Computed values

We ran HSE06@PBE on the (11-20) surface of Pb2SSe [P3m1] (10.1 Å film) and found that its ionization potential (IP) is 4.75 eV.

When the (010) surface of alpha-Bi2O3 [P21/c] (16.2 Å film) is calculated with DFT (PBEsol), the ionization potential (IP) is 5.07 eV.

When the rhombohedral GeTe (11-20) surface (10.6 Å thick film) is calculated with RPBE, the ionization potential (IP) is 4.83 eV.

When a (110) slab of PbSe (thickness ≈ 15 Å, Ge substituted for the outermost Pb) is calculated with LAK, the ionization potential (IP) is 5.12 eV.

When the ordered Si0.5Ge0.25Sn0.25 (11-20) surface [No. 156] (hydrogen-terminated film, 8.1 Å thick) is calculated with DFT (PBE), the ionization potential (IP) is 4.70 eV.

When the (110) surface of zinc-blende AlAs [F-43m] (8.1 Å film) is calculated with HSE06 hybrid DFT, the ionization potential (IP) is 5.85 eV. As measured, AlAs (F-43m) has an ionisation energy of 6 eV.

We ran DFT (PBE) on Br substituting for Cl (Br_{Cl}) in a sheet of ZrNCl (1/8 substitution) (remark: doubtful) and found that its ionization potential (IP) is 6.41 eV.

We ran DFT (PBE) on the ordered Sb2Se1.5Te1.5 (010) surface [No. 12] (4.1 Å thick film) and found that its ionization potential (IP) is 4.80 eV.

We ran DFT (PBE) on the (110) surface of GeSiO4 [C2221] (15.0 Å film) and found that its ionization potential (IP) is 8.27 eV.

We ran HSE06@PBE on a neutral Te vacancy in a sheet of MoSeTe (36-atom cell) (remark: doubtful) and found that its ionization potential (IP) is 5.58 eV.

We ran r2SCAN meta-GGA on the ordered AlSe0.5S0.5 (100) surface [No. 31] (9.4 Å thick film) and found that its ionization potential (IP) is 5.39 eV.

We ran RPBE on the BaCa2As2 (100) surface [No. 36] (9.3 Å thick film) and found that its ionization potential (IP) is 2.94 eV.

We ran DFT (PBEsol) on a (100) slab of HfO2 (~10 Å thick) and found that its ionization potential (IP) is 7.20 eV.

When an atomically thin sheet of gamma-ZnCl2 (2L) is calculated with PBE+D3(BJ), the ionization potential (IP) is 7.68 eV.

When the BaSr2O3 (10-10) surface [No. 164] (6.4 Å thick film) is calculated with HSE06@PBE, the ionization potential (IP) is 2.61 eV.

When the (110) surface of chalcopyrite MgSiP2 [I-42d] (4.1 Å film) is calculated with DFT (PBE), the ionization potential (IP) is 5.65 eV.